Calculations on Ta (space group Im-3m) with DFT (PBE) yield a bulk modulus of 196 GPa. When Ta (Im-3m) is measured, the bulk modulus is 200 GPa (298 K, isothermal).

Calculations on Cu with DFT-LDA yield a bulk modulus of 202 GPa. In experiments on it, the bulk modulus is 140 GPa (cold-drawn).